Computed values

Within B2GP-PLYP-D3(BJ)//ωB97X-D3(BJ), dissociative ionization of gas-phase CrO2Cl by electron impact to give CrO2⁺ + Cl + 2e⁻ (remark: not checked against measurements; the double hybrid and the other functionals disagree; spin-contaminated) is found to have a thermochemical threshold at 0 K of 10.76 eV.
Within ωB97M-V//ωB97X-D3(BJ), the gas-phase dissociative ionization e⁻ + TeMe(NHMe) → TeMe⁺ + NHMe + 2 e⁻ (remark: not checked against measurements) is found to have a thermochemical threshold at 0 K of 10.26 eV.
the gas-phase dissociative ionization e⁻ + Ti(OEt)2 → Ti(OEt) + OEt⁺ (rearranged) + 2 e⁻ was studied in r2SCAN-D4//ωB97X-D3(BJ) (remark: not checked against measurements; a ground state's spin is unsure), where its thermochemical threshold at 0 K equals 11.24 eV.
Within PBE0-D3(BJ)//ωB97X-D3(BJ), the gas-phase dissociative ionization e⁻ + HfCpCl → HfCl⁺ + Cp + 2 e⁻ (remark: not checked against measurements; a ground state's spin is unsure) is found to have a thermochemical threshold at 0 K of 11.62 eV.
Within CCSD(T)//ωB97X-D3(BJ), the gas-phase dissociative ionization e⁻ + InH2(iPr) → InH2 + iPr⁺ + 2 e⁻ (remark: not checked against measurements) is found to have a thermochemical threshold at 0 K of 9.77 eV.
the gas-phase dissociative electron attachment e⁻ + HfCp(OMe) → Hf(OMe) + Cp⁻ was studied in PBE0-D3(BJ)//ωB97X-D3(BJ) (remark: not checked against measurements), where its thermochemical threshold at 0 K equals 2.56 eV.
Br atom elimination from SnBr3I upon gas-phase electron capture to leave the SnBr2I⁻ anion was studied in CCSD(T)//ωB97X-D3(BJ) (remark: not checked against measurements), where its thermochemical threshold at 0 K equals -1.07 eV.
the gas-phase ionizing electron–MoH2F3 collision yielding F + MoH2F2⁺ + 2e with the ion in a rearranged structure was studied in CCSD(T)//ωB97X-D3(BJ) (remark: not checked against measurements), where its thermochemical threshold at 0 K equals 13.33 eV.
the gas-phase dissociative electron attachment e⁻ + Mo(tBu)Cl5 → Mo(tBu)Cl4⁻ + Cl was studied in ωB97M-V//ωB97X-D3(BJ) (remark: not checked against measurements; far from the other functionals; the neutral has a lower form), where its thermochemical threshold at 0 K equals -2.61 eV.
Within B2GP-PLYP-D3(BJ)//ωB97X-D3(BJ), electron-impact ion-pair formation from gas-phase CuCl(NH3) giving Cu(NH3)⁺ and Cl⁻ (remark: not checked against measurements) is found to have a thermochemical threshold at 0 K of 7.24 eV.
Within r2SCAN-D4//ωB97X-D3(BJ), the gas-phase dissociative electron attachment e⁻ + RuCl(NH2) → Ru(NH2) + Cl⁻ (remark: not checked against measurements) is found to have a thermochemical threshold at 0 K of 0.69 eV.
the gas-phase dissociative ionization e⁻ + SiMe2(NMe2) → SiMe(NMe2) + CH3⁺ + 2 e⁻ was studied in PBE0-D3(BJ)//ωB97X-D3(BJ) (remark: not checked against measurements), where its thermochemical threshold at 0 K equals 12.16 eV.
electron-impact ion-pair formation from gas-phase BFBr giving BF⁺ and Br⁻ was studied in CCSD(T)//ωB97X-D3(BJ) (remark: not checked against measurements), where its thermochemical threshold at 0 K equals 9.77 eV.
Within PBE0-D3(BJ)//ωB97X-D3(BJ), the gas-phase dissociative electron attachment e⁻ + AlMe2F → AlMe2 + F⁻ (remark: not checked against measurements) is found to have a thermochemical threshold at 0 K of 3.44 eV.
Within PBE0-D3(BJ)//ωB97X-D3(BJ), the gas-phase ion-pair formation e⁻ + Ni(EtCp)F → NiF⁻ + EtCp⁺ + e⁻ (remark: not checked against measurements; a ground state's spin is unsure) is found to have a thermochemical threshold at 0 K of 9.94 eV.
Within ωB97M-V//ωB97X-D3(BJ), the gas-phase dissociative electron attachment e⁻ + AlMe2(SH) → AlMe(SH)⁻ + CH3 (remark: not checked against measurements) is found to have a thermochemical threshold at 0 K of 2.12 eV.